Calculated properties

r²SCAN gives La3Rh3Si2 (space group Pnma) a worst-axis resistivity scaling figure of merit ρ$_0$ × λ of 78.1 ×10⁻¹⁶ Ω m².